Calculations on trigonal NiPtIrO6 (nickel platinum iridium oxide) (P-31c) (at 300 K) with r2SCAN+U yield a median mean free path of heat-carrying phonons of 46 nm, a median heat-carrier speed of 2.5 km s⁻¹ and a median relaxation time of heat-carrying phonons of 17 ps. Calculations on orthorhombic TbCuB5O10 (Ibam) (at 600 K) with r2SCAN yield a median mean free path of heat-carrying phonons of 3.4 nm, a median heat-carrier speed of 3.0 km s⁻¹ and a median relaxation time of heat-carrying phonons of 1.7 ps. With r2SCAN, we obtain for γ-Li2BeSiO4 (at 600 K) a median mean free path of heat-carrying phonons of 29 nm, a median heat-carrier speed of 5.0 km s⁻¹ and a median relaxation time of heat-carrying phonons of 4.8 ps. Calculations on cubic KSi (potassium silicide) (P-43n) (at 300 K) with r2SCAN yield a median mean free path of heat-carrying phonons of 21 nm, a median heat-carrier speed of 2.1 km s⁻¹ and a median relaxation time of heat-carrying phonons of 8.6 ps. With r2SCAN+U, we obtain for trigonal SrMn(PO4)2 (P-3) (at 600 K) a median mean free path of heat-carrying phonons of 1.1 nm, a median heat-carrier speed of 2.7 km s⁻¹ and a median relaxation time of heat-carrying phonons of 0.44 ps. With r2SCAN, we obtain for tetragonal CaLa2S4 (calcium lanthanum sulfide) (I-42d) (at 600 K) a median mean free path of heat-carrying phonons of 9.1 nm, a median heat-carrier speed of 2.5 km s⁻¹ and a median relaxation time of heat-carrying phonons of 3.4 ps. Calculations on ScGaS3 (Pnma) (at 300 K) with r2SCAN yield a median mean free path of heat-carrying phonons of 96 nm, a median heat-carrier speed of 2.5 km s⁻¹ and a median relaxation time of heat-carrying phonons of 37 ps. Calculations on CuAu-ordered CuAlSe2 (at 300 K) with r2SCAN+rVV10 yield a median mean free path of heat-carrying phonons of 11 nm, a median heat-carrier speed of 1.9 km s⁻¹ and a median relaxation time of heat-carrying phonons of 6.4 ps. With r2SCAN+rVV10, we obtain for rhombohedral ordered Ba0.5Sr0.5Te (R-3m) (at 300 K) a median mean free path of heat-carrying phonons of 30 nm, a median heat-carrier speed of 1.7 km s⁻¹ and a median relaxation time of heat-carrying phonons of 15 ps. With r2SCAN, we obtain for triclinic BaSr2Si3O9 (P-1) (at 600 K) a median mean free path of heat-carrying phonons of 4.3 nm, a median heat-carrier speed of 2.4 km s⁻¹ and a median relaxation time of heat-carrying phonons of 1.8 ps. With r2SCAN+rVV10, we obtain for Sr2MgBiSb (Cmc21) (at 600 K) a median mean free path of heat-carrying phonons of 14 nm, a median heat-carrier speed of 1.6 km s⁻¹ and a median relaxation time of heat-carrying phonons of 7.4 ps. With r2SCAN, we obtain for DyPdBi (F-43m) (at 300 K) a median mean free path of heat-carrying phonons of 35 nm, a median heat-carrier speed of 1.8 km s⁻¹ and a median relaxation time of heat-carrying phonons of 15 ps. Calculations on MoPt2-type WPt2 (at 300 K) with r2SCAN yield a median mean free path of heat-carrying phonons of 23 nm, a median heat-carrier speed of 1.7 km s⁻¹ and a median relaxation time of heat-carrying phonons of 15 ps. Calculations on trigonal Y2O2(CN2) (P-3m1) (at 600 K) with r2SCAN yield a median mean free path of heat-carrying phonons of 9.7 nm, a median heat-carrier speed of 3.4 km s⁻¹ and a median relaxation time of heat-carrying phonons of 2.8 ps. With r2SCAN, we obtain for hexagonal Y3MnAlS7 (yttrium manganese aluminum sulfide) (P63) (at 600 K) a median mean free path of heat-carrying phonons of 16 nm, a median heat-carrier speed of 2.8 km s⁻¹ and a median relaxation time of heat-carrying phonons of 4.8 ps. With r2SCAN, we obtain for perovskite SmRhO3 (at 300 K) a median mean free path of heat-carrying phonons of 33 nm, a median heat-carrier speed of 2.7 km s⁻¹ and a median relaxation time of heat-carrying phonons of 10 ps.